Calculated properties

the reaction CH2CO* → CH2* + CO* on Rh(100) by harmonic transition-state theory on rev-vdW-DF2 (remark: this method missed its lab check on barriers) → log10 of the forward rate constant in s⁻¹ (200 °C) 7.1, log10 of the forward rate constant in s⁻¹ (300 °C) 8.4, log10 of the forward rate constant in s⁻¹ (400 °C) 9.3, log10 of the backward rate constant in s⁻¹ (300 °C, per site at unit coverages) 2.2, log10 of the reaction probability per collision from the gas (300 °C) 0.0
decomposition of adsorbed Ir(CO)$_{2}$ to adsorbed Ir(CO) and adsorbed CO on the Ir(100) surface by harmonic transition-state theory on rev-vdW-DF2 (remark: this method missed its lab check on barriers; DFT didn't follow the whole path) → log10 of the forward rate constant in s⁻¹ (200 °C) 11.7, log10 of the forward rate constant in s⁻¹ (300 °C) 11.9, log10 of the forward rate constant in s⁻¹ (400 °C) 11.9, log10 of the backward rate constant in s⁻¹ (300 °C, per site at unit coverages) 10.0
CH$_{3}$OH* → CH$_{3}$O* + H* on Ru(0001) precovered with 0.6 cymene nm⁻², 1.59 nm² cell, cymene: p-cymene by harmonic transition-state theory on RPBE//rev-vdW-DF2 → log10 of the forward rate constant in s⁻¹ (200 °C) 7.1, log10 of the forward rate constant in s⁻¹ (300 °C) 8.1, log10 of the forward rate constant in s⁻¹ (400 °C) 8.8, log10 of the backward rate constant in s⁻¹ (300 °C, per site at unit coverages) 4.0
dissociation step *CH$_{3}$OH → *CH$_{3}$ + *OH on Cl/Mo(321) with 7.2 Cl atoms per nm² already on the surface, supercell area of 1.11 nm² by harmonic transition-state theory on r2SCAN+rVV10//rev-vdW-DF2 (remark: the same calculation in rev-vdW-DF2 missed its lab check on clean surfaces' barriers) → log10 of the forward rate constant in s⁻¹ (200 °C) 4.7, log10 of the forward rate constant in s⁻¹ (300 °C) 6.4, log10 of the forward rate constant in s⁻¹ (400 °C) 7.5, log10 of the backward rate constant in s⁻¹ (300 °C, per site at unit coverages) -9.0